Simulation summary

reaction Ru(PhEt)* → Ru(cyclo[C(CH2CH2)CHCHCHCHCH])* + H* on Ru(10-15) precovered with 13.3 O per nm², 1.35 nm² cell, PhEt: ethylbenzene
functional: rev-vdW-DF2
remark: this method missed its lab check on clean surfaces' barriers; the layer rearranges into a higher form than its reference, and a lower one may exist; the surface itself rearranges; the search may have missed a lower arrangement of the layer
reverse activation barrier from the separately adsorbed products: 0.89 eV

dissociation of adsorbed SiHI2 into adsorbed SiI2 and H on the F-covered, Si-terminated Mo3Si(110) surface (14.8 F nm⁻²), cell cross-section 1.35 nm^2
functional: optB88-vdW//rev-vdW-DF2
remark: the same calculation in rev-vdW-DF2 missed its lab check on clean surfaces' barriers; the surface itself rearranges; the layer rearranges into a lower form than its reference; the layer has a lower arrangement that the search missed; the layer rearranges into a higher form than its reference, and a lower one may exist; may include a further rebuilding of the surface
reverse activation barrier from the separately adsorbed products: 0.89 eV

breakdown of RhCl(CO)* into RhCl* and CO* on an Rh(211) surface carrying a preadsorbed O layer of 15.0 atoms per nm², cell cross-section 1.07 nm^2
functional: r²SCAN+rVV10//rev-vdW-DF2
remark: the same calculation in rev-vdW-DF2 missed its lab check on clean surfaces' barriers; the surface itself rearranges; the layer rearranges into a higher form than its reference, and a lower one may exist; an adsorbed state may be short-lived; the search may have missed a lower arrangement of the layer; the slab's lower magnetic state isn't used
reverse activation barrier from the separately adsorbed products: 2.09 eV

elementary step SiH2Cl2* → SiHCl2* + H* on the Ni/Si-terminated NiSi(111) surface precovered by 1.9 Me-amd nm⁻², 1.54 nm² cell, Me-amd: N,N'-dimethylacetamidinate
functional: optB88-vdW//rev-vdW-DF2
remark: the same calculation in rev-vdW-DF2 missed its lab check on clean surfaces' barriers; the layer rearranges into a higher form than its reference, and a lower one may exist; the barrier may be too high, as the path starts above the reactants' lowest state; the search may have missed a lower arrangement of the layer; the saddle is mainly another motion than the bond's breaking
reverse activation barrier from the separately adsorbed products: 1.63 eV

reaction Ir(C2H4)* → Ir* + C2H4* on Al/Ir-terminated IrAl(110) precovered with 5.9 AlCl per nm², cell cross-section 1.02 nm^2
functional: optB88-vdW//rev-vdW-DF2
remark: the same calculation in rev-vdW-DF2 missed its lab check on clean surfaces' barriers; an adsorbed state may be short-lived; the layer rearranges into a higher form than its reference, and a lower one may exist; only an estimate, as no saddle converged
reverse activation barrier from the separately adsorbed products: 1.46 eV

HCOOH* → HCO* + OH* on CO-precovered Ir(111) (7.8 CO/nm²), cell cross-section 1.03 nm^2
functional: RPBE//rev-vdW-DF2
remark: the layer rearranges into a higher form than its reference, and a lower one may exist
reverse activation barrier from the separately adsorbed products: 0.27 eV
change in apparent activation energy relative to the clean surface, both measured from the gas phase: 1.04 eV

elementary step H2* → 2 H* on the Si-terminated (112) surface of tetragonal WSi2 bearing 8.0 preadsorbed Cl per nm², cell cross-section 1.24 nm^2
functional: optB88-vdW//rev-vdW-DF2
remark: the same calculation in rev-vdW-DF2 missed its lab check on clean surfaces' barriers; the surface itself rearranges; the layer rearranges into a lower form than its reference; the layer has a lower arrangement that the search missed; may include a further rebuilding of the surface; the products may have a lower form, or attract; the saddle is mainly another motion than the bond's breaking
reverse activation barrier from the separately adsorbed products: 0.39 eV

reaction Ti(N(CH3)2)4* → Ti(N(CH3)2)3* + N(CH3)2* on Si-terminated C54-TiSi2(111) precovered with 8.8 Si per nm², cell cross-section 1.82 nm^2
functional: optB88-vdW//rev-vdW-DF2
remark: the same calculation in rev-vdW-DF2 missed its lab check on clean surfaces' barriers; the surface itself rearranges; the barrier may be far too high, as the path may not begin at the reactant's lowest pose; the search may have missed a lower arrangement of the layer
reverse activation barrier from the separately adsorbed products: 0.93 eV

the reaction SiH3CH3* → CH3* + SiH3* on Si-terminated NbSi2(10-12) precovered with 3.9 N(CH3)2 per nm², 1.53 nm² cell
functional: optB88-vdW//rev-vdW-DF2
remark: the same calculation in rev-vdW-DF2 missed its lab check on clean surfaces' barriers; the surface itself rearranges; the layer rearranges into a higher form than its reference, and a lower one may exist
reverse activation barrier from the separately adsorbed products: 2.32 eV
ETS relative to the gas-phase reactant: 1.95 eV

reaction Al(CH3)3* → Al(CH3)2* + CH3* on Al/Ni-terminated NiAl(110) precovered with 3.2 CH2CHCH2 per nm², cell cross-section 0.94 nm^2
functional: optB88-vdW//rev-vdW-DF2
remark: the same calculation in rev-vdW-DF2 missed its lab check on clean surfaces' barriers; the saddle has no imaginary mode on a rigid slab
reverse activation barrier from the separately adsorbed products: 0.54 eV

elementary step CH4* → CH3* + H* on Al3Sc(111) (Al/Sc termination) precovered with 8.6 CH3 nm⁻², cell cross-section 1.16 nm^2
functional: RPBE//rev-vdW-DF2
reverse activation barrier from the separately adsorbed products: 1.07 eV
ETS relative to the gas-phase reactant: 2.56 eV
change in apparent activation energy relative to the clean surface, both measured from the gas phase: 0.90 eV

Si3H8(ads) → SiH3SiH2SiH2(ads) + H(ads) on Si-terminated PtSi(011), axes b < a < c, at an F precoverage of 5.1 nm⁻², cell cross-section 1.58 nm^2
functional: r²SCAN+rVV10//rev-vdW-DF2
remark: the same calculation in rev-vdW-DF2 missed its lab check on clean surfaces' barriers
reverse activation barrier from the separately adsorbed products: 0.42 eV

AlH(CH3)2* → Al(CH3)2* + H* on RuAl(100), Al-terminated, 1.9 PF3 nm⁻² precoverage, cell cross-section 1.07 nm^2
functional: rev-vdW-DF2
remark: this method missed its lab check on clean surfaces' barriers
reverse activation barrier from the separately adsorbed products: 0.49 eV
ETS relative to the gas-phase reactant: -1.24 eV
change in apparent activation energy relative to the clean surface, both measured from the gas phase: -0.34 eV

CoCl2* → CoCl* + Cl* on Si-terminated CoSi2(111) with 9.0 Cl nm⁻² preadsorbed, cell cross-section 1.12 nm^2
functional: r²SCAN+rVV10//rev-vdW-DF2
remark: the same calculation in rev-vdW-DF2 missed its lab check on clean surfaces' barriers; the surface itself rearranges; the layer rearranges into a higher form than its reference, and a lower one may exist; the saddle has no imaginary mode on a rigid slab; may include a further rebuilding of the surface; the saddle is mainly another motion than the bond's breaking
reverse activation barrier from the separately adsorbed products: 0.55 eV

reaction Si2H6* → 2 SiH3* on Co/Si-terminated CoSi(100) precovered with 3.2 Me-amd per nm², 1.56 nm² cell, Me-amd: N,N'-dimethylacetamidinate
functional: RPBE//rev-vdW-DF2
remark: the layer has a lower arrangement that the search missed; the saddle has no imaginary mode on a rigid slab
reverse activation barrier from the separately adsorbed products: 1.16 eV
ETS relative to the gas-phase reactant: 1.42 eV

the reaction SiH2I2* → SiH2I* + I* on Ni-terminated δ-Ni2Si(100) (axes b < a < c) precovered with 22.9 Ni per nm², 1.05 nm² cell
functional: RPBE//rev-vdW-DF2
remark: an adsorbed state may be short-lived; the saddle is mainly another motion than the bond's breaking; further bonds break past the saddle
reverse activation barrier from the separately adsorbed products: 2.44 eV

the reaction TaI* → Ta* + I* on Si-terminated TaSi2(10-12) precovered with 15.7 Si per nm², 1.53 nm² cell
functional: optB88-vdW//rev-vdW-DF2
remark: the same calculation in rev-vdW-DF2 missed its lab check on clean surfaces' barriers; the surface itself rearranges; the layer rearranges into a lower form than its reference; an adsorbed state may be short-lived; counts from the reactant's rearranged layer; the top may be too high, as its layer is in a higher form than the reactant's; the layer is metastable
reverse activation barrier from the separately adsorbed products: 0.37 eV

CH3CH2I* → CH2CH2I* + H* over Mo(110) carrying 1.1 PhMe/nm², cell cross-section 1.75 nm^2
functional: RPBE//rev-vdW-DF2
remark: an adsorbed state may be short-lived; the path may rise further; only an estimate, as no saddle converged; further bonds break past the saddle; the top lies below the separated reactants or products
reverse activation barrier from the separately adsorbed products: -0.05 eV

reaction Si2H6* → SiH3SiH2* + H* on Si-terminated IrSi(011) (axes b < a < c) precovered with 4.4 PF3 per nm², cell cross-section 1.57 nm^2
functional: optB88-vdW//rev-vdW-DF2
remark: the same calculation in rev-vdW-DF2 missed its lab check on clean surfaces' barriers; the surface itself rearranges; a bond is so stretched that an adsorbate may be little more than its pieces; the saddle has no imaginary mode on a rigid slab
reverse activation barrier from the separately adsorbed products: 0.55 eV

reaction CH3C(C)C(C)CH3* → 2 CH3CC* on Ru/Si-terminated CsCl-type RuSi(110) precovered with 14.4 Si per nm², cell cross-section 0.97 nm^2
functional: r²SCAN+rVV10//rev-vdW-DF2
remark: the same calculation in rev-vdW-DF2 missed its lab check on clean surfaces' barriers; the surface itself rearranges; the barrier may be too low, as DFT didn't follow the whole path
reverse activation barrier from the separately adsorbed products: 2.30 eV
change in apparent activation energy relative to the clean surface, both measured from the gas phase: 1.39 eV

H loss from SiH4* to give SiH3* and H* on the Si-terminated (112) facet of tetragonal-phase MoSi2 already carrying 6.5 I adatoms per nm², cell cross-section 1.24 nm^2
functional: RPBE//rev-vdW-DF2
remark: the surface itself rearranges; the layer rearranges into a lower form than its reference; the layer has a lower arrangement that the search missed
reverse activation barrier from the separately adsorbed products: 0.92 eV

Al(CH3)3(a) → Al(CH3)2(a) + CH3(a) on Al-terminated Al3Ta(110) with 3.6 adsorbed N(CH3)2 per nm², cell cross-section 1.4 nm^2
functional: r²SCAN+rVV10//rev-vdW-DF2
remark: the same calculation in rev-vdW-DF2 missed its lab check on clean surfaces' barriers; the layer rearranges into a higher form than its reference, and a lower one may exist; the saddle has no imaginary mode on a rigid slab; the barrier may be too low, as DFT didn't follow the whole path; the saddle is mainly another motion than the bond's breaking
reverse activation barrier from the separately adsorbed products: 1.10 eV

reaction HN(CH3)2* → N(CH3)2* + H* on Al-terminated γ-TiAl(110) precovered with 8.8 C per nm², cell cross-section 1.37 nm^2
functional: RPBE//rev-vdW-DF2
remark: the surface itself rearranges; the layer rearranges into a lower form than its reference; an adsorbed state may be short-lived; the layer has a lower arrangement that the search missed; counts from the reactant's rearranged layer; may include a further rebuilding of the surface; the layer is metastable
reverse activation barrier from the separately adsorbed products: 1.24 eV

reaction CH3CCCCH2* → CH3CC* + CH2C* on Al/Rh-terminated RhAl(110) precovered with 4.9 AlCl per nm², cell cross-section 1.01 nm^2
functional: r²SCAN+rVV10//rev-vdW-DF2
remark: the same calculation in rev-vdW-DF2 missed its lab check on clean surfaces' barriers
reverse activation barrier from the separately adsorbed products: 1.24 eV
change in apparent activation energy relative to the clean surface, both measured from the gas phase: 0.78 eV